First-principles data

r2SCAN run on pristine Si(100) in the p(2×2) buckled-dimer reconstruction after an uptake of 1.7 HCl nm⁻², recoil ejection of Cl from the surface, kick along the outward normal to the Cl atom, which has 1 Cl-Si bond to the surface and is outermost, 1.18 nm² cell at 0 K (remark: Bader's method divides the host's own bonds unreliably) finished: average Bader charge on the bonded Si neighbours prior to recoil = 0.67 e